Compound & Space group & Case & Method & Calculated band gap [eV] \\
\hline
LuTa3O9 & Pmc21, No. 26 & - & DFT (r2SCAN) & 3.8 \\
Mg31HgSe31 & P4mm, No. 99 & - & hybrid DFT (HSE06) & 2.7 \\
Ge3Se5F2 & P-1, No. 2 & - & hybrid DFT (HSE06) & 2.3 \\
NbXeF7 & P21/c, No. 14 & - & an optimally tuned hybrid with spin-orbit coupling & 8.5 \\
MgZn2Be2Te5 & I-4m2, No. 119 & - & G0W0 with spin-orbit coupling & 2.6 \\
WMo2Te6 & Cmcm & start: r²SCAN & GW (G0W0@r2SCAN) & 1.1 \\
Os2IrP6 & Pnnm, No. 58 & - & DFT (r2SCAN) & 0.0 \\
PbHf2SnSe2S4 & P21/c, No. 14 & - & hybrid DFT (HSE06) & 1.5 \\